gas-phase reaction MgCl(NCO) → MgCl + NCO by a collision-limit estimate on ωB97M(2)//PBE0-D3(BJ) (remark: not checked against measurements) => log10 of the upper limit to the high-pressure-limit rate constant (s⁻¹) at 200 °C -31.4, log10 of the upper limit to the high-pressure-limit rate constant (s⁻¹) at 300 °C -22.8, log10 of the upper limit to the high-pressure-limit rate constant (s⁻¹) at 400 °C -16.7
the gas-phase reaction WF5(SMe) → WF5 + SMe by a collision-limit estimate on ωB97M-V//PBE0-D3(BJ) (remark: not checked against measurements) => log10 of the upper limit to the high-pressure-limit rate constant (s⁻¹) at 200 °C -3.5, log10 of the upper limit to the high-pressure-limit rate constant (s⁻¹) at 300 °C 0.5, log10 of the upper limit to the high-pressure-limit rate constant (s⁻¹) at 400 °C 3.3